Calculated properties

## antipolar orthorhombic (Pbca) HfO2 with N on 3.12% of the anion sites and F on 3.12% of the anion sites, fully relaxed Hf32O60N2F2 supercell
HSE06 on r2SCAN+rVV10 geometries results
remark: not checked against measurements
highest filled level relative to the polar Pca21 phase's (aligned at the anions): 0.07 eV
lowest empty level relative to the polar Pca21 phase's (aligned at the anions): -0.19 eV

## P21/c monoclinic phase of ZrO2 with Mg dopants on 3.12% of cation sites and W co-dopants on 3.12%, no applied stress, one SQS realization with cell contents Zr30MgWO64
HSE06 on r2SCAN+rVV10 geometries results
remark: not checked against measurements
highest filled level relative to the polar Pca21 phase's (aligned at the anions): -0.03 eV
lowest empty level relative to the polar Pca21 phase's (aligned at the anions): -0.10 eV

## monoclinic (P21/c) Hf0.75Zr0.25O2 with Ti on 3.12% of the cation sites, stress-free, one quasi-random Hf23Zr8TiO64 cell
HSE06 on r2SCAN+rVV10 geometries results
remark: not checked against measurements
highest filled level relative to the polar Pca21 phase's (aligned at the anions): 0.04 eV
lowest empty level relative to the polar Pca21 phase's (aligned at the anions): 0.02 eV

## tetragonal P42/nmc ZrO2 with Y substituting 6.25% of the cation sites and H substituting 3.12% of the anion sites, no applied stress, one SQS realization with cell contents Zr30Y2O62H2
HSE06 on r2SCAN+rVV10 geometries results
remark: not checked against measurements
highest filled level relative to the polar Pca21 phase's (aligned at the anions): 0.16 eV
lowest empty level relative to the polar Pca21 phase's (aligned at the anions): 0.09 eV